Calculated properties

[r2SCAN with semicore states] a-InGaZnO4, O atom (bonded to 1 In, 1 Ga and 2 Zn at 1.83 to 2.14 Å), defect-free, quenched sample 5 (remark: such values missed their lab check; a learned potential made the glass): ¹⁷O quadrupole coupling C_Q (eQV_zz/h) = -3.00 MHz